[EV93] hexagonal perovskite Ba5Nb4O15, Al replacing Nb (3-fold site), 1 out of 4: net spin moment of the cell = 2.008 μB, largest spin moment on one atom = 0.526 μB
[DFT (PBEsol)] FePRe (space group Pnma, no. 62): density of states within about 0.4 eV of the Fermi level = 0.547 states/eV per atom, shear modulus (Hill average) = 169.6 GPa, Young's modulus (Hill average) = 432.1 GPa, Poisson's ratio (Hill average) = 0.274, longitudinal speed of sound in a polycrystal = 6.445 km/s, transverse speed of sound in a polycrystal = 3.598 km/s
[HSE06 hybrid DFT] Ag2HgS2SnTe2 (space group Fmm2, no. 42), Au replacing Ag, 1 out of 8 (remark: doubtful: it includes the strain energy of another functional's geometry): substitution energy = 0.31 eV
[r2SCAN+SOC] Mo2TaW2 (space group R-3m, no. 166), (0001) slab, slab thickness = 4.6 Å: calculated band gap = 0.00 eV
[HISS] GaIn4PSb4 (space group Cm, no. 8): calculated band gap = 0.62 eV
[r2SCAN meta-GGA] Zr2Mo3Si4 (space group P21/c), (010) surface, 13.4 Å film: work function = 3.66 eV
[HSE06 hybrid DFT] AgSbTe2 (space group P-3m1, no. 164), neutral vacant Te site (next to 3 Ag and 3 Sb), relative to the pure elements, supercell of 36 atoms (remark: doubtful: it includes the strain energy of another functional's geometry): formation energy = -0.63 eV
[r2SCAN meta-GGA] AuMg4Pd3 (space group R-3m, no. 166), (11-20) slab, slab thickness = 6.7 Å: surface energy = 1.12 J/m²
[DFT (PBEsol)] NNa6Np2O7 (space group Cm, no. 8), dopant pair: middle (remark: doubtful: the reference from which the result counts may be unsound): interaction energy of the pair (negative for attraction) = 0.136 eV
[EAM (force field)] Ag2CuMg (space group Fm-3m, no. 225): elastic constant C11 = 84.74 GPa, elastic constant C12 = 92.02 GPa, elastic constant C44 = 32.83 GPa
[r2SCAN+rVV10] Cu7Ni2 (space group P-31m, no. 162): density of states within about 0.4 eV of the Fermi level = 0.536 states/eV per atom
[r2SCAN meta-GGA] Al3V2 (space group C2/m, no. 12): lattice constant a = 9.136 Å, lattice constant b = 3.384 Å, lattice constant c = 6.411 Å, density = 4.239 g/cm³, mean distance to the nearest neighbour = 2.602 Å, mean distance from Al to its 12 nearest neighbours = 2.756 Å